{"formula": "beta-gallium sesquioxide", "sg": "#12", "case": "gallium self-interstitial paired with magnesium substituting for gallium, charge +2, on the Ga site with 4 O at 1.84 to 1.87 Å and the Ga site with 6 O at 1.94 to 2.07 Å, atom: Mg with 6 O at 1.85 to 2.46 Å and 1 Ga at 2.55 Å, part of the defect", "xc": "PBEsol ΔSCF on r²SCAN geometries", "remark": "such values missed their lab check, which had only other elements; the frozen core may make Mg's shifts 10 to 20% too large", "core-level Mg 2p binding-energy shift (relative to Mg on Ga's site at charge -1) [eV]": 1.82}
{"formula": "β-Si3N4(0001) with 6.0 OH and 6.0 NH per nm²", "case": "bis(2,4-dimethylpentadienyl)ruthenium adsorbed, 1.50 nm² cell", "xc": "transition-state theory on ωB97M-V//r²SCAN+rVV10", "remark": "not checked against measurements; the slab has a lower form", "Arrhenius activation energy of molecular desorption (250 °C) [eV]": 0.87, "log10 of the rate constant of molecular desorption in s⁻¹ (150 °C)": 7.4, "log10 of the rate constant of molecular desorption in s⁻¹ (250 °C)": 9.4, "log10 of the rate constant of molecular desorption in s⁻¹ (350 °C)": 10.7, "log10 of the rate constant of molecular desorption in s⁻¹ (450 °C)": 11.6}